rev-vdW-DF2 run on H/Ti(0001) penetration TS, 1.9 × 10¹⁴ H atoms/cm², between the preferred adsorption site and the preferred site up to 2.15 Å below the surface (remark: magnetic, but relaxed without spin) finished: smaller of the two hydrogen normal-mode frequencies transverse to the reaction path with the host immobilized = 997 cm^-1, higher of the two H vibrational frequencies perpendicular to the path (host atoms fixed) = 1743 cm^-1
rev-vdW-DF2 run on transition state for H diffusion into the ferromagnetic Ni(100) surface, 1.8 × 10¹⁴ H atoms/cm², between the preferred adsorption site and the preferred site up to 2.15 Å below the surface finished: smaller of the two hydrogen normal-mode frequencies transverse to the reaction path with the host immobilized = 1284 cm^-1, higher of the two H vibrational frequencies perpendicular to the path (host atoms fixed) = 1587 cm^-1
rev-vdW-DF2 run on the transition state for diffusion of H into the Si-terminated ZrSi2(021) surface, axes c < a < b, the most weakly bound atom of an adsorbed layer of 9.8 H atoms/nm² (6 per cell), with the others left on the surface, between its most stable site on the surface and that up to 2.58 Å deep finished: smaller of the two hydrogen normal-mode frequencies transverse to the reaction path with the host immobilized = 826 cm^-1, higher of the two H vibrational frequencies perpendicular to the path (host atoms fixed) = 1355 cm^-1
r2SCAN meta-GGA run on additional H atom in a-Ta50Si20N30, in one simulation cell, at the energetically most favorable site, 1.88, 1.91 and 1.95 Å from neighboring Ta atoms (remark: a learned potential made the glass) finished: lowest of the three local vibrational mode (LVM) frequencies of H in the frozen host = 886 cm^-1, vibrational wavenumber of H in the frozen host (intermediate of three modes) = 1423 cm^-1, highest of the three normal-mode frequencies of hydrogen in a rigid host = 1556 cm^-1
rev-vdW-DF2 run on hydrogen interstitial in the subsurface region of Al3Ti(110) (Al-terminated), 1.4 H/nm², most stable site at a depth of 2.15–5 Å finished: smallest of the three hydrogen vibration frequencies in the rigid-lattice approximation = 510 cm^-1, H local vibrational mode (LVM) frequency, middle of three, host frozen = 666 cm^-1, highest of the three H normal-mode frequencies in a rigid host = 1477 cm^-1